Simulation summary

Within DFT (r2SCAN), an amorphous SiO2/HfO2 gate stack with NaO_x dipole layer (remark: a learned potential made the glass) is found to have an added thickness of 1.55 Å and an energy per cation from its crystalline oxide of -1.29 eV. Within DFT (r2SCAN), amorphous SiO2/HfO2 with an oxide layer of 75% Cs and 25% Ba (remark: a learned potential made the glass) is found to have an added thickness of 3.76 Å and an energy per cation from its crystalline oxide of -1.49 eV. Within DFT (r2SCAN), amorphous SiO2/HfO2 with an oxide layer of 75% Ba and 25% Y (remark: a learned potential made the glass) is found to have an added thickness of 2.96 Å and an energy per cation from its crystalline oxide of -1.12 eV. an amorphous SiO2/HfO2 stack with an oxide layer whose cations are 75% tungsten and 25% aluminum was studied in DFT (r2SCAN) (remark: a learned potential made the glass), where its added thickness equals 3.80 Å and its energy per cation from its crystalline oxide equals 0.223 eV. Within DFT (r2SCAN), an amorphous SiO2/HfO2 stack with an oxide layer whose cations are 75% barium and 25% thallium (remark: a learned potential made the glass) is found to have an added thickness of 2.99 Å and an energy per cation from its crystalline oxide of -1.21 eV. Within DFT (r2SCAN), an amorphous SiO2/HfO2 stack with an oxide layer whose cations are 75% tantalum and 25% aluminum (remark: a learned potential made the glass) is found to have an added thickness of 2.98 Å and an energy per cation from its crystalline oxide of 0.261 eV. an amorphous SiO2/HfO2 stack with an oxide layer whose cations are 50% cesium and 50% zirconium was studied in DFT (r2SCAN) (remark: a learned potential made the glass), where its added thickness equals 3.27 Å and its energy per cation from its crystalline oxide equals -0.776 eV. Within DFT (r2SCAN), an amorphous SiO2/HfO2 stack with an oxide layer whose cations are 75% barium and 25% samarium (remark: a learned potential made the glass) is found to have an added thickness of 3.05 Å and an energy per cation from its crystalline oxide of -1.18 eV. Within DFT (r2SCAN), an amorphous SiO2/HfO2 stack with an oxide layer whose cations are 75% lutetium and 25% dysprosium (remark: a learned potential made the glass) is found to have an added thickness of 2.45 Å and an energy per cation from its crystalline oxide of 0.097 eV. an amorphous SiO2/HfO2 stack with an oxide layer whose cations are 75% gallium and 25% yttrium was studied in DFT (r2SCAN) (remark: a learned potential made the glass), where its added thickness equals 2.21 Å and its energy per cation from its crystalline oxide equals 0.161 eV. an amorphous SiO2/HfO2 gate stack with WO_x dipole layer was studied in DFT (r2SCAN) (remark: a learned potential made the glass), where its added thickness equals 4.42 Å and its energy per cation from its crystalline oxide equals 0.203 eV. an amorphous SiO2/HfO2 gate stack with BaO_x dipole layer was studied in DFT (r2SCAN) (remark: a learned potential made the glass), where its added thickness equals 3.11 Å and its energy per cation from its crystalline oxide equals -1.42 eV. Within DFT (r2SCAN), an amorphous SiO2/HfO2 gate stack with AlO_x dipole layer (remark: a learned potential made the glass) is found to have an added thickness of 1.96 Å and an energy per cation from its crystalline oxide of 0.407 eV. an amorphous SiO2/HfO2 stack with an oxide layer whose cations are 50% barium and 50% phosphorus was studied in DFT (r2SCAN) (remark: a learned potential made the glass), where its added thickness equals 3.45 Å and its energy per cation from its crystalline oxide equals -1.71 eV. an amorphous SiO2/HfO2 stack with an oxide layer whose cations are 75% molybdenum and 25% radium was studied in DFT (r2SCAN) (remark: a learned potential made the glass), where its added thickness equals 4.34 Å and its energy per cation from its crystalline oxide equals -0.715 eV.